Simulation summary

Co(0001) (clean surface), C atom (in C7H10Pt; bonded to H and 2 C, and to 2 Co of the surface) of reacted Pt(MeCp)Me3 (split into C7H10Pt (on Co) and 2 × CH3 (on Co)), areal coverage of 1.19 per square nanometer / r2SCAN ΔSCF on r2SCAN+rVV10 geometries (remark: not checked against measurements; other products may be lower) / core-level C 1s binding-energy shift (relative to C bonded to H, 2 C and Pt in gaseous Pt(MeCp)Me3, a mean over 2 such atoms, after adding the adsorbate-free surface's work function) -1.04 eV / initial-state part of the C 1s shift (relative to C bonded to H, 2 C and Pt in gaseous Pt(MeCp)Me3, a mean over 2 such atoms, after adding the adsorbate-free surface's work function) 1.47 eV / final-state (screening) part of the C 1s shift (relative to C bonded to H, 2 C and Pt in gaseous Pt(MeCp)Me3, a mean over 2 such atoms, after adding the adsorbate-free surface's work function) -2.51 eV
germanium-I, substitutional palladium atom, charge state q = 0 / PBEsol (partly with r2SCAN force constants) + T-matrix (remark: not checked against measurements; the change in the bonds probably reaches beyond the atoms calculated; rough, as its electronic state depends on the k-points; the host's gap nearly or wholly closes in this functional; rough, as an atom is too loosely held to be harmonic; the force constants are rough) / lowest resonant phonon-scattering frequency (sharp or broad, from the scattering phase shifts) 0.57 THz
OH-terminated α-cristobalite SiO₂(101) with 4.9 single Si-OH groups per nm², band of the symmetric C-H stretch of CH3 bonded to Al (2 modes per cell) at the reacting site after the step O-SiMe3* + AlMe3 → O-AlMe2* + SiMe4 (earlier: SiMe3(NMe2) binds at O-H and loses NMe2 as HNMe2), 1.6 nm² surface cell / rev-vdW-DF2 (remark: not checked against measurements; the product may have lower forms) / infrared intensity (per cell, field normal to the surface) 0.4 km/mol
c-indium sesquioxide, sulfur-for-oxygen substitution, C1-symmetric defect with net charge 0 / PBEsol at r2SCAN's lattice / mean distance from S to 3 In neighbours (for the defect's S) 2.400 Å
a (111) superlattice of rock-salt MgO and ZnO, 2 and 2 cation planes in turn, stress-free, space group R-3m, pseudocubic axes a ≤ b ≤ c / PBEsol on r2SCAN+rVV10 geometries (remark: not checked against measurements) / mean Born effective charge of O along a -2.16 e / mean Born effective charge of O along b -2.16 e / mean Born effective charge of O along c -2.16 e
H_i close to the Ge(001)–GeO₂ boundary, amorphous GeO₂ layer, 0.3 Å away from interface 2, bonded to 1 oxygen atom(s) when the charge is +1 and 1 when it is -1 / HSE (remark: one site in one model; the H stays a proton, with its electrons on the stack's own atoms) / net spin moment (charge state -1) 0.00 μB / length of the H atom's shortest bond, to O (charge state -1) 0.980 Å / intrinsic atomic orbital (IAO) charge of the H atom (charge state -1) 0.37 e
a free-standing (010) film of 6 cation layers cut from polar orthorhombic (Pca21) Hf0.5Zr0.5O2, polar axis c, Hf and Zr in alternate planes, with 1 NH3 taken up on each face per 27 Å² cell / r2SCAN+rVV10 (remark: not checked against measurements; the bare film is only metastable) / energy change from the bare film (per NH3 taken up, negative if favorable) -1.699 eV
O diffusion in bulk hcp Ti / GGA-PBEsol (remark: the same calculation in r2SCAN missed its lab check) / activation energy including any defect formation 2.20 eV
amorphous In-Ga-O with In:Ga = 1:1, O atom (bonded to 1 In and 2 Ga at 1.85 to 2.15 Å), quenched, defect-free, sample ID 6 / r²SCAN (remark: such values missed their lab check; a learned potential made the glass) / quadrupole coupling C_Q of ¹⁷O 4.98 MHz / field-gradient asymmetry η 0.15
rhombohedral lanthanum aluminum oxide, defect pair of a magnesium-for-aluminum substitution and the aluminum vacancy, charge -2, atom: O with 1 O at 1.49 Å, 1 Al at 2.09 Å and 4 La at 2.59 to 2.82 Å, 1.8 Å from the defect / HSE06 ΔSCF on r2SCAN geometries (remark: such values missed their lab check) / core-level O 1s binding-energy shift (relative to the perfect crystal) 2.02 eV
6-layer WSe₂ with AbA BcB CaC AbA CaC BcB stacking, stacking notation starts at the bottom, capitals mark anions / optB86b-vdW (remark: not checked against measurements) / mean electrostatic potential at layer 2's atoms minus layer 1's (from the bottom) -41.0 mV / mean electrostatic potential at layer 3's atoms minus layer 2's (from the bottom) -50.7 mV / mean electrostatic potential at layer 4's atoms minus layer 3's (from the bottom) -48.8 mV / mean electrostatic potential at layer 5's atoms minus layer 4's (from the bottom) 48.9 mV / mean electrostatic potential at layer 6's atoms minus layer 5's (from the bottom) 41.0 mV
SiMeCl3 adsorbed on bare monoclinic ZrO2(-111), coverage 0.75 × 10¹⁴ cm⁻², molecular state / r2SCAN+rVV10 (remark: at best metastable, as a reacted form is lower in r2SCAN+rVV10) / shortest bond from adsorbate Cl to surface Zr 2.66 Å / shortest bond from adsorbate Si to surface O 1.71 Å / largest change in Si-Cl bond length on adsorption 0.194 Å / largest change in Si-C bond length on adsorption 0.029 Å / largest change in C-H bond length on adsorption 0.001 Å
wurtzite aluminium nitride (#186), defect pair of a titanium-for-aluminum substitution and a hydrogen interstitial, charge -1, spin 1/2, about Cs symmetry, nucleus: Al with 4 N at 1.85 to 1.91 Å, 3.25 Å from the atom with the most spin, mean of 2 alike / PBEsol on HSE06 geometries (remark: the isotropic part lacks core polarization) / isotropic ²⁷Al hyperfine coupling a 3.15 MHz / axial ²⁷Al hyperfine coupling b (A∥ = a + 2b) 0.55 MHz
a-In–Ga–Zn–O with cation ratio In:Ga:Zn = 1:3:2, Ga atom (bonded to 4 O at 1.80 to 1.86 Å) (the lower in coupling of 2 such), quenched, defect-free, sample ID 6 / r²SCAN (remark: such values missed their lab check; a learned potential made the glass) / quadrupole coupling C_Q of ⁷¹Ga -10.3 MHz / field-gradient asymmetry η 0.71
pristine TiN(100), N atom (in C2H6N; bonded to 2 C, and to 2 Ti of the surface) of the adsorbed product of the step Hf(NMe2)3* → Hf(NMe2)2* + NMe2* (earlier: Hf(NMe2)4 dissociates at its bond to NMe2), areal coverage of 0.86 per square nanometer / r2SCAN ΔSCF on r2SCAN+rVV10 geometries (remark: its lab check passed, but had no case like this; the program warned about the relaxation's electronic state; the product may have lower forms) / core-level N 1s binding energy (from the Fermi level, calibrated to one measured line) 397.84 eV / core-level N 1s binding-energy shift (relative to the substrate's own line) 0.62 eV / initial-state part of the N 1s shift (relative to the substrate's own line) -0.20 eV / final-state (screening) part of the N 1s shift (relative to the substrate's own line) 0.82 eV
a-In–Ga–Zn–O with cation ratio In:Ga:Zn = 10:1:1, In atom (neighbours O at 2.06, 2.09, 2.13, 2.16 and 2.23 Å; nearest metal In at 3.20 Å; 2.72 Å from the defect) at interstitial H (charge +1; as a hydroxyl; nearest metals In at 2.7 Å, In at 2.7 Å, In at 2.7 Å, In at 3.2 Å and In at 3.2 Å) / LAK ΔSCF on r2SCAN geometries (remark: not checked against measurements; a learned potential made the glass; the structure isn't a minimum in HSE06; without the cell's charged background, about 0.2 eV higher per unit of positive charge) / core-level In 3d binding-energy shift (relative to its element's mean in the defect-free film) 0.34 eV
otherwise bare Ge(001)-(2×1), reaction SiH3* → SiH2* + H* (decomposition of an adsorbed fragment; the group's H moves to a surface Ge atom that is three or more bonds from its site, and its Si atom bonds to a surface Ge atom that is two bonds from its site) at the two atoms of one dimer (Ge-SiH3 and Sn-H), 2.56 nm² supercell / r2SCAN+rVV10 (remark: this method missed its lab check on barriers; a bare dimer is flat rather than buckled in some state; a spin crossing wasn't calculated; a structure isn't fully relaxed) / activation barrier 1.19 eV / reverse barrier 0.97 eV
Ni adsorbed on free-standing single-layer 2H-MoS₂ with 2% biaxial compressive strain / r2SCAN+rVV10 (remark: not checked against measurements) / formation energy when neutral (from fcc Ni) 1.66 eV
a-In–Ga–Zn–O with cation ratio In:Ga:Zn = 2:3:1, O atom (neighbours Ga at 1.85 Å (which has 4 O), In at 2.10 Å (6 O), In at 2.12 Å (5 O)), quenched structure 4, no defects, broadening of 1 eV, energy axis shifted so the ZnO peak matches experiment / LAK with a full core hole on r2SCAN geometries (remark: not checked against measurements; a learned potential made the glass) / peak cross-section of the O K-edge absorption (1st of 4 peaks) 0.72 Mb / peak cross-section of the O K-edge absorption (2nd of 4 peaks) 0.68 Mb / peak cross-section of the O K-edge absorption (3rd of 4 peaks) 0.90 Mb / peak cross-section of the O K-edge absorption (4th of 4 peaks) 0.34 Mb
HN(CH₃)₂ adsorbed on RuAl(110) exposing both Al and Ru atoms / detailed balance with unit sticking on optB88-vdW//rev-vdW-DF2 (remark: the same calculation in rev-vdW-DF2 missed its lab check on binding energies) / log10 of the desorption rate constant in s⁻¹ (200 °C) 4.1 / log10 of the desorption rate constant in s⁻¹ (300 °C) 6.3 / log10 of the desorption rate constant in s⁻¹ (400 °C) 7.8
cubic gallium monoarsenide, defect pair of a nitrogen-for-arsenic substitution and the arsenic vacancy, charge +3, Cs symmetry, local vibrational mode: the highest of 3, mainly a stretch of Ga-N / r²SCAN / share of the mode's kinetic energy (on the defect's N) 0.92 / share of the mode's kinetic energy (on a Ga 1.97 Å from the defect's N) 0.07 / angle of the motion from a ⟨111⟩ direction (for the defect's N) 20 degrees
boundary diffusion of Cu along the commensurate (coincidence) Rh(111)/3C-SiC(111) interface, Si termination, coincidence-site match of 4:3 surface cells, θ = 30°, SiC strain 0.7%, 0.7% / r²SCAN (remark: this method missed its lab check; an idealized interface) / activation energy including any defect formation (along [-101]) 2.99 eV / activation energy including any defect formation (along [1-21]) 2.99 eV
the reaction SiH* → H* + Si* on Ru(0001) precovered with 11.8 F per nm², 1.02 nm² cell / optB88-vdW//rev-vdW-DF2 (remark: not checked against measurements; an adsorbed state may be short-lived) / reaction energy (each species adsorbed separately) 0.17 eV
reaction Ir(hfac)(CO)2(g) + 7/4 O2(g) → Ir(s) + CF3CHO(g) + 3/2 CF2O(g) + 3/2 CO2(g) + 2 CO(g), hfac: hexafluoroacetylacetonate / r2SCAN+rVV10//rev-vdW-DF2 (remark: this method missed its lab check, putting depositions too far uphill) / electronic reaction energy -4.91 eV / reaction free energy with each gas at 1 bar (200 °C) -7.63 eV / reaction free energy with each gas at 1 bar (300 °C) -8.15 eV / reaction free energy with each gas at 1 bar (400 °C) -8.67 eV